DFT results

formula  system  functional  remark  infrared band strength per cell for out-of-plane polarisation [km/mol]
a-SiO2 (4.1 OH/nm²)  band of the bend of OH bonded to Si (the lower in wavenumber of 2 such; 2 modes per cell) at the reacting site after the step O-H* + SiMe3(NEt2) → O-SiMe2(NEt2)* + CH4, lateral cell size 1.5 nm²  GGA-PBEsol  not checked against measurements; one small patch, and a learned potential made the glass; the product may have lower forms  41